{"formula": "InGaZnO4 (amorphous)", "case": "O atom (bonded to 1 In, 1 Ga and 2 Zn; 2.92 Å from the defect) at an O vacancy holding one H (charge -1; as H on metal; the missing O was bonded to 2 In, 1 Ga and 1 Zn; nearest metals In at 1.6 Å, In at 2.0 Å, Zn at 2.2 Å, Ga at 3.3 Å and Ga at 3.4 Å)", "xc": "LAK on r²SCAN geometries", "remark": "such values missed their lab check; a learned potential made the glass; metals trap two of the electrons, and in HSE06 such forms are almost never as stable as charge +1", "¹⁷O NMR quadrupolar coupling parameter C_Q [MHz]": 2.01}